Simulation summary

DFT (r2SCAN) run on Ca4ScS5 (I4/mmm) finished: fraction of daylight transmitted by a 10-nm-thick film = 92 %, spectral width of the hyperbolic regime = 0.46 eV, avg. Im ε_inter for λ from 800 to 2500 nm = 3.9
DFT (r2SCAN) run on Sc3HfC2Se2 (P3m1) finished: fraction of daylight transmitted by a 10-nm-thick film = 33 %, spectral width of the hyperbolic regime = 0.33 eV, avg. Im ε_inter for λ from 800 to 2500 nm = 2.0
DFT (r2SCAN) run on KMo3S3 (P63/m) finished: fraction of daylight transmitted by a 10-nm-thick film = 47 %, spectral width of the hyperbolic regime = 0.49 eV, avg. Im ε_inter for λ from 800 to 2500 nm = 0.15
DFT (r2SCAN) run on Y5Ta2O12 (C2/m) finished: fraction of daylight transmitted by a 10-nm-thick film = 97 %, spectral width of the hyperbolic regime = 1.04 eV, avg. Im ε_inter for λ from 800 to 2500 nm = 0.01
DFT (r2SCAN) run on Mg2ScHf3N6 (C2/m) finished: fraction of daylight transmitted by a 10-nm-thick film = 93 %, spectral width of the hyperbolic regime = 0.00 eV, avg. Im ε_inter for λ from 800 to 2500 nm = 0.68
r2SCAN+rVV10 run on SrY2Se3 (P-3m1) finished: fraction of daylight transmitted by a 10-nm-thick film = 81 %, spectral width of the hyperbolic regime = 0.55 eV, avg. Im ε_inter for λ from 800 to 2500 nm = 13
DFT (r2SCAN) run on CaCuSb2 (P4/nmm) finished: fraction of daylight transmitted by a 10-nm-thick film = 63 %, spectral width of the hyperbolic regime = 0.06 eV, avg. Im ε_inter for λ from 800 to 2500 nm = 23
DFT (r2SCAN) run on CaCu2Zn (P63/mmc) finished: fraction of daylight transmitted by a 10-nm-thick film = 58 %, spectral width of the hyperbolic regime = 0.00 eV, avg. Im ε_inter for λ from 800 to 2500 nm = 20
DFT (r2SCAN) run on LiY3S4 (Pm-3m) finished: fraction of daylight transmitted by a 10-nm-thick film = 86 %, avg. Im ε_inter for λ from 800 to 2500 nm = 0.47
DFT (r2SCAN) run on Sc4Se3S (Cmmm) finished: fraction of daylight transmitted by a 10-nm-thick film = 65 %, spectral width of the hyperbolic regime = 0.00 eV, avg. Im ε_inter for λ from 800 to 2500 nm = 23
r2SCAN+U run on InW3O9 (P6mm) finished: fraction of daylight transmitted by a 10-nm-thick film = 88 %, spectral width of the hyperbolic regime = 0.41 eV, avg. Im ε_inter for λ from 800 to 2500 nm = 0.49
DFT (r2SCAN) run on Sc5O6 (C2/m) finished: fraction of daylight transmitted by a 10-nm-thick film = 81 %, spectral width of the hyperbolic regime = 0.00 eV, avg. Im ε_inter for λ from 800 to 2500 nm = 8.5
DFT (r2SCAN) run on Cs2CdF5 (P4/mmm) finished: fraction of daylight transmitted by a 10-nm-thick film = 78 %, spectral width of the hyperbolic regime = 0.30 eV, avg. Im ε_inter for λ from 800 to 2500 nm = 0.50
DFT (r2SCAN) run on CaPdAs (P-6m2) finished: fraction of daylight transmitted by a 10-nm-thick film = 53 %, spectral width of the hyperbolic regime = 0.46 eV, avg. Im ε_inter for λ from 800 to 2500 nm = 8.0
DFT (r2SCAN) run on BaCuGe (P-6m2) finished: fraction of daylight transmitted by a 10-nm-thick film = 52 %, spectral width of the hyperbolic regime = 0.38 eV, avg. Im ε_inter for λ from 800 to 2500 nm = 20
r2SCAN+rVV10 run on TiSe2 (R-3m) finished: fraction of daylight transmitted by a 10-nm-thick film = 62 %, spectral width of the hyperbolic regime = 0.02 eV, avg. Im ε_inter for λ from 800 to 2500 nm = 13